Computed values

crystal & symmetry & case & method & remark & softest optical mode frequency at q = 0 (negative if unstable) [cm⁻¹] \\
\hline
GeSc$_2$Se$_2$Te$_2$ & Imm2, orthorhombic & - & PET-OMAD-S (machine-learned potential) & - & -82.10 \\
PtAgPb & Imma, orthorhombic & - & PET-OMAD-S (machine-learned potential) & doubtful: it relaxed to a cell whose proportions differ from the given one's by over 8% & -50.52 \\
Na$_2$CoGaO$_4$ & C2/m, monoclinic & - & PBEsol & - & 179.4 \\
Ge$_3$Si & P3m1, trigonal & under biaxial strain of -0.75% in the (0001) plane & GFN1-xTB (tight binding) & - & 41.97 \\
In$_2$Al$_2$P$_3$Sb & Cmm2, orthorhombic & - & PET-OMAD-S (machine-learned potential) & - & 48.74 \\
ScInN2 & P4/mmm & +3% uniaxial strain along [001], other dimensions held & PBEsol & - & 118.3 \\
PbCdSSe & P4/mmm & - & MACE-MPA-0 (machine-learned potential) & - & -67.77 \\
CaGa$_2$Se$_4$ & I-4, tetragonal & - & PW91 & - & 71.32 \\